r2SCAN run on Pt in Fm-3m, no. 225, substitutional S on the Pt site at the maximum of the generalized stacking fault energy (GSFE) curve for 1/6[11-2] slip on the (111) plane (remark: not checked against measurements; a lower structure may be missing) finished: segregation energy at the site closest to the fault plane (negative = bound) = -0.309 eV, change in fault energy per 1% of sites, estimated for a dilute random solid solution = -20.0 mJ/m²
vdW-DF2 run on CHF3 adsorbed on bare Ta(110), coverage 0.81 per nm², intact (remark: the same calculation in r2SCAN+rVV10 missed its lab check; the program warned about an electronic state) finished: energy of adsorption, negative when adsorption is favorable = -0.16 eV
G0W0@ωB97X-D3(BJ)//ωB97X-D3(BJ) run on gaseous BaH, name: barium monohydride (remark: not checked against measurements) finished: E_B of occupied level 1 (numbered from the HOMO, degenerate levels grouped) = 4.9 eV, E_B of occupied level 2 (numbered from the HOMO, degenerate levels grouped) = 7.6 eV, E_B of occupied level 3 (numbered from the HOMO, degenerate levels grouped) = 7.8 eV
harmonic transition-state theory on rev-vdW-DF2 run on reaction Ru(cymene)(chd)* → Ru(cymene)* + chd* on Ru(0001) precovered with 5.7 CO per nm², 1.59 nm² cell, chd: 1,3-cyclohexadiene, cymene: p-cymene (remark: this method missed its lab check on clean surfaces' barriers; the barrier may be too high, as the path starts above the reactants' lowest state; the path may rise further; any barrier to entering the layer is left out; only an estimate, as no saddle converged; may be too fast, as any rise to the separated fragments isn't counted) finished: log10 of the probability of reaction per impinging gas molecule at 300 °C, provided the layer does not block it = -1.2
DD-PBE0 on HSE06 geometries run on wurtzite GaN in P63mc, P on N's site next to P on N's site, charge +1, spin 1/2, about Cs symmetry, nucleus: Ga with 2 N at 1.87 Å and 2 P at 2.23 Å, 2.23 Å from the atom with the most spin (remark: this charge is never the stable one; the isotropic part lacks core polarization) finished: Fermi contact term for ⁶⁹Ga = -66.8 MHz, dipolar hyperfine coupling T(⁶⁹Ga) (A∥ = A_iso + 2T) = 26.2 MHz
DD-PBE0 on HSE06 geometries run on wurtzite AlN, antimony on the nitrogen site, charge +1, spin 1/2, about C3v symmetry, nucleus: Al with 4 N at 1.88 to 1.89 Å, 4.56 Å from the atom with the most spin, mean of 6 alike (remark: the isotropic part lacks core polarization) finished: ²⁷Al Fermi contact coupling A_iso = 0.52 MHz, ²⁷Al dipolar hyperfine coupling b (A_∥ = a_iso + 2b) = 0.35 MHz
r²SCAN on HSE06 geometries run on monoclinic HfO2 in P2_1/c, no. 14, lutetium-tin pair (Lu_Hf–Sn_Hf), charge +1, spin 1, about C1 symmetry, nucleus: O with 3 Hf at 2.05 to 2.21 Å, 2.58 Å from the atom with the most spin finished: C_Q(¹⁷O) = -2.33 MHz, spin density integrated over the atom's Voronoi cell = 0.118 electrons
G0W0@ωB97X-D3(BJ)//ωB97X-D3(BJ) run on gaseous Nb(NH2)2, name: diamidoniobium (remark: not checked against measurements) finished: E_B of occupied level 1 (numbered from the HOMO, degenerate levels grouped) = 6.7 eV, E_B of occupied level 2 (numbered from the HOMO, degenerate levels grouped) = 6.9 eV, E_B of occupied level 3 (numbered from the HOMO, degenerate levels grouped) = 6.9 eV, E_B of occupied level 4 (numbered from the HOMO, degenerate levels grouped) = 9.5 eV, E_B of occupied level 5 (numbered from the HOMO, degenerate levels grouped) = 10.0 eV, E_B of occupied level 6 (numbered from the HOMO, degenerate levels grouped) = 12.3 eV
rev-vdW-DF2//r²SCAN+rVV10 run on otherwise H-terminated Ge(001)-(2×1), reaction SiH2Cl* + H* → SiH2* + HCl(g) (elimination from an adsorbed fragment; the group's Cl leaves with the other site's H) at the two atoms of one dimer (Ge-SiH2Cl and Ge-H), 2.56 nm² cell (remark: not checked against measurements) finished: E_rxn to the isolated products, best site sampled = 1.85 eV
r2SCAN run on a-InGaZnO (In:Ga:Zn = 1:3:6), O atom (bonded to 1 In, 1 Ga and 2 Zn; 3.47 Å from the defect) (the higher in coupling of 2 such) at an O vacancy with one H 3.6 Å away (charge -1; as H on metal; the missing O was bonded to 4 Zn; the metals nearest to the vacant site are Zn at 1.6 Å, In at 1.6 Å, Zn at 1.9 Å, Zn at 3.3 Å and Zn at 3.5 Å) (remark: such values missed their lab check; a learned potential made the glass; metals trap two of the electrons, and in HSE06 such forms are almost never as stable as charge +1; the sign means little, as η is near 1) finished: ¹⁷O C_Q = 3.05 MHz, electric-field-gradient (EFG) asymmetry η = 0.96
r2SCAN run on an extra Cl atom in amorphous TiN, mean over cells (remark: not checked against measurements; the glass itself settled at a site, which makes this unsure; a most stable site has a host atom moved to another place, and a lower one may have been missed; one hop may have a higher saddle; an unconverged hop may be higher; a site's energy may be too low, if the glass itself settled; the chain of hops may not join up in DFT; a learned potential made the glass) finished: zero-point vibrational energy correction to the activation energy of diffusion = 0.00 eV
PBEsol run on bare monoclinic ZrO2(-111), band of the rock of CH3 bonded to N (the highest in wavenumber of 3 such; one mode per cell) at the reacting site after the step SiMe3(NMe2) → SiMe3* + NMe2*, 1.3 nm² cell (remark: not checked against measurements; the product may have lower forms) finished: per-cell infrared absorption intensity for light polarized normal to the surface = 4.2 km/mol
r²SCAN on HSE06 geometries run on alpha-Al2O3, calcium-hydrogen pair (Ca_Al–H_i), charge +2, spin 1, about C1 symmetry, nucleus: Al with 6 O at 1.80 to 2.12 Å, 5.85 Å from the atom with the most spin finished: spin density integrated over the atom's Voronoi cell = -0.005 electrons
ωB97X-D3(BJ) run on gas-phase ligand-exchange TS for RuOF4 + Al(CH3)2Cl → RuOClF3 + Al(CH3)2F, singlet path, step 2 of 2 finished: Al-F bond distance (bond that forms during the reaction) = 1.78 angstrom, Mayer bond index of the Al-F bond that the reaction creates = 0.64
rev-vdW-DF2 run on decomposition of SiH3CH3* to CH3* + SiH3* on amidinate-covered Ni/Si-terminated NiSi(111) at 1.3 iPr-amd/nm², 1.54 nm² cell, iPr-amd: N,N'-diisopropylacetamidinate (remark: not checked against measurements; an adsorbed state may be short-lived) finished: reaction energy for separately adsorbed reactants and products = -0.87 eV
DD-r²SCAN run on bixbyite In2O3 in Ia-3, Sn on In's site next to a vacancy of O, on the In site with 6 O neighbours at a mean 2.19 Å, net spin 0 μB at charge +3 and 1 μB at charge +2 (remark: one charge is never the lowest (negative U); the pair isn't bound at some charges; such values missed their lab check) finished: ΔE_rel at q = +3, initial geometry q = +2 = 0.76 eV, S (q = +3, from the q = +2 geometry) = 23, energy of the effective phonon mode at charge +3, 1D configuration coordinate for the +3/+2 transition = 27 meV, energy of the effective phonon mode at charge +2, 1D configuration coordinate for the +3/+2 transition = 22 meV
PBEsol run on zinc-blende ZnS(110), with one H2S for each top Zn, a third of them split into SH and H, band of the S-H stretch of weakly hydrogen-bonded SH2 bonded to Zn (the 3rd highest in wavenumber of 3 such; 2 modes per cell) at the reacting site before the step S-H* + SiMe3(NMe2) → S-SiMe3* + HNMe2, 1.2 nm² cell (remark: not checked against measurements; rough, from few k-points) finished: sum of the two in-plane components of the infrared intensity per cell = 7300 km/mol
RPBE ΔSCF on r²SCAN+rVV10 geometries run on bare Al(111), C atom (in CH2O; bonded to 2 H and O, and to Al of the surface) of the adsorbed product of the step OMe* → H2C=O* + H* (earlier: OMe is adsorbed alone), coverage 0.91 per nm² (remark: not checked against measurements; the product may have lower forms) finished: core-level C 1s binding-energy shift (relative to C bonded to 3 H and O in gaseous MeOH, after adding the adsorbate-free surface's work function) = -3.62 eV
HISS run on substitutional nitrogen (N_O) with additional fluorine near the a-SiO2/a-InGaZnO4 heterointerface, 3.0 Å into the amorphous InGaZnO4 from interface 1 (remark: one site in one model; a metastable level in HSE06; the glass itself may hold the carrier; includes a wider rearrangement of the stack; an unsure charge correction; its depth differs with its charge; the same calculation in HSE06 missed its lab check) finished: E(+2/+1) − E_V, with E_V of amorphous InGaZnO4 = 3.17 eV
r²SCAN+rVV10 run on MFM capacitor of tetragonal (P4mm) KNbO3 (001) with its VN(001) top and bottom electrodes shorted, 17 cation planes thick, ending in KO, rock-salt VN strained to fit the film, started as one domain, polarity named as it started, at the interface that the polarization points toward (remark: not checked against measurements; the film split into two opposed domains, so its polarization and field are only means) finished: out-of-plane separation Δz between the film's outermost cations and the electrode's terminating plane = 2.66 angstrom, buckling of the interfacial electrode plane = 0.82 angstrom, Bader charge per unit area of the electrode half nearer the interface = 2.81 e/nm², ⟨q_Bader⟩ of the film's outermost O atoms = -1.08 e, maximum height of the film's O atoms above its outermost cation plane = 0.50 angstrom
r²SCAN + a Boltzmann size-effect model run on LiIr3 in Imm2, no. 44, (011) top surface, current along [100], single crystal with fully diffuse surfaces (remark: not checked against measurements; its bulk resistivity comes from a calculation that missed its lab check) finished: resistivity at 295 K for a film thickness of 5 nm = 11.5 micro-ohm cm, resistivity at 295 K for a film thickness of 10 nm = 10.3 micro-ohm cm, resistivity at 295 K for a film thickness of 20 nm = 9.61 micro-ohm cm
r²SCAN ΔSCF on r²SCAN+rVV10 geometries run on hydroxylated anatase TiO2(001) at a terminal OH coverage of 4.7 nm⁻², surface O atom (bonded to Ti, and to Ti of the adsorbate; level with the adsorbate-free surface's top heavy atom; one of 2 alike) beside the adsorbed product of the step (O)2TiCl2* + H2O → (O)2TiCl(OH)* + HCl (earlier: TiCl4 binds at O-H and loses Cl as HCl, then the grafted group loses Cl as HCl to another O-H), coverage 0.78 per nm² (remark: its lab check passed, but had no case like this; the real surface's full reconstruction is left out; the product may have lower forms) finished: E_B(O 1s) (adsorbate-free surface E_vac = 0, calibrated to one experimental line) = 535.96 eV, O 1s chemical shift referenced to the substrate's own O 1s line = 0.31 eV, initial-state contribution to the O 1s core-level shift relative to the substrate peak = -0.07 eV, final-state term of ΔE_B(O 1s) relative to the substrate peak = 0.38 eV
rev-vdW-DF2 run on dissociation of adsorbed TiI4 into TiI3* and I* on Al-terminated Al3Ti(110) bearing 7.1 CH3 per nm², 1.4 nm² cell (remark: the layer has a lower arrangement that the search missed; the layer rearranges into a lower form than its reference; the search may have missed a lower arrangement of the layer; the layer is metastable) finished: Ti-I bond length in the transition state (breaking bond) = 3.78 angstrom, ν_imag of the transition state (magnitude, slab frozen) = 26 cm^-1, change in forward activation energy on including zero-point energy = -0.01 eV
r²SCAN+rVV10 run on Br-terminated Si(100)-(2×1), one Br per dimer atom, after substituting F for 3.4 Br per nm², 1.18 nm² cell (remark: from a provisional projection) finished: ICOHP(F-Si), mean for added F bonded to 1 Si = -8.15 eV, mean F-Si bond order (ICOBI) for added F bonded to 1 Si = 0.67
rev-vdW-DF2 run on solid Cr(C10H12O)(CO)3 (C10H12O has SMILES OC1CCCc2ccccc21), molecular crystal, space group P21/c, 8 formula units per primitive cell finished: density = 1.628 g/cm^3, length of the crystallographic unique axis = 7.732 angstrom
r2SCAN run on PtAl2 in Fm-3m, no. 225, lithium on the aluminum site finished: q_Bader(Li) = 0.86 e, atomic magnetic moment of lithium = 0 μ_B, V_rel = -0.3 Å^3, d_min(Li-Pt) = 2.61 angstrom, d_min(Li-Al) = 2.94 angstrom
r²SCAN+rVV10 run on glassy As2Se3, one NO molecule, at one cell's bottleneck, centred 1.96 Å from the nearest atom of the undisturbed glass, closest contact N to Se 2.66 Å (remark: not checked against measurements; a learned potential made the glass; the search can miss sites where the gas takes an electron or reacts) finished: activation energy for permeation, from the gas phase to the top of the easiest path through the glass = 0.39 eV, E_TS − E_min for diffusion (TS: highest point of the easiest path through the glass, min: lowest-energy site) = 0.72 eV, permeation-barrier zero-point correction ΔE_ZPE = 0.03 eV
r²SCAN+rVV10 on rescaled r²SCAN geometries run on RhSi in Pnma, no. 62, bromine trapped by the silicon vacancy, Br next to 6 Rh and 4 Si, including the vacancy's formation, Br taken from Br2 gas, removed Si referred to the pure element (remark: not checked against measurements) finished: E_sol (no ZPE) = 3.24 eV, E_sol incl. r2SCAN ZPE = 3.26 eV
r²SCAN-D4/SMD//B3LYP-D4 run on Mo-O bond-breaking step in wet etching of MoO3 (modeled by the MoO2(OH)-OMoO2OH cluster) by liquid water, 3 further explicit waters, in pure water, hydrolysis (remark: this method missed its lab check; includes the metal's uptake of water; the metal may hold too few waters; forms with a further bridge, which can be much lower, were left out) finished: G(reactant complex) − G(separated reactants) at 25 °C = -18.5 kJ mol⁻¹, free energy of the product complex with respect to the isolated reactants at 25 °C = 6.0 kJ mol⁻¹
HSE06 on r²SCAN geometries run on Ga-Zn-O in the amorphous phase (Ga:Zn at. ratio 1:1), O atom (bonded to 1 Ga and 3 Zn at 1.89 to 2.08 Å), defect-free, quenched sample 4 (remark: such values missed their lab check; a learned potential made the glass) finished: ¹⁷O C_Q = -2.91 MHz
r2SCAN run on substitutional carbon (C_O) with additional hydrogen near the a-HfO2/a-In3GaZn2O8 heterointerface, 2.5 Å into the amorphous In3GaZn2O8 from interface 1 (remark: one site in one model; one charge is only metastable; the passivant doesn't stay bonded at the defect; includes a wider rearrangement of the stack; its depth differs with its charge; the same calculation in HSE06 missed its lab check) finished: E(+5/+4) − E_V, with E_V of amorphous In3GaZn2O8 = 3.44 eV, E(+3/+2) − E_V, with E_V of amorphous In3GaZn2O8 = 2.41 eV
RPBE run on delafossite CoPtO2 (remark: not checked against measurements) finished: ρ₀λ product along a (constant mean free path approximation) = 15.2 ×10⁻¹⁶ Ω m², ρλ along the c axis at constant λ = 2010 ×10⁻¹⁶ Ω m², directionally averaged resistivity–mean free path product, constant-λ approximation = 22.7 ×10⁻¹⁶ Ω m²